First-principles data

## bare, unpassivated (100) TiN, surface Ti atom (bonded to 5 N, and to O of the adsorbate; 0.2 Å above the adsorbate-free surface's top heavy atom) beside intact adsorbed acetone, coverage 0.86 per nm²
r2SCAN ΔSCF on r2SCAN+rVV10 geometries results
remark: its lab check passed, but had no case like this; its calibration, in a metal, may not carry over
core-level Ti 2p3/2 binding energy (from the Fermi level, calibrated to one measured line): 455.52 eV